{"formula": "magnesium alanate (MgAl2H8)", "case": "atomically thin sheet, isotropic in-plane strain of +1.5%", "xc": "HSE06 hybrid DFT", "calculated Eg [eV]": 5.84}